Simulation summary

- Zr4FeNiBi2 [Pm]: N12 volume 20.3 Å³ per atom
- inverse spinel Mg2TiO4 [Imma]: rigid-ion Morse (force field) volume 11.0 Å³ per atom
- triclinic In₅AlAs₂P₄ [#1], +1% equibiaxial strain in (010): DFT (r2SCAN) volume 25.9 Å³ per atom
- tetragonal V₁₂Cu₃Ni [#139]: hybrid DFT (HSE06) volume 12.6 Å³ per atom
- AsSeF [P21]: rVV10 volume 21.0 Å³ per atom
- orthorhombic GeH₃Cl [#36], at p = 3 GPa: r2SCAN+D3(BJ) volume 13.0 Å³ per atom
- filled skutterudite CaOs4Sb12 [Im-3]: DFT (PBEsol) volume 23.8 Å³ per atom
- La3In2Ga [P-3m1], +0.8% biaxial strain in the (11-20) plane: DFT (PBEsol) volume 28.6 Å³ per atom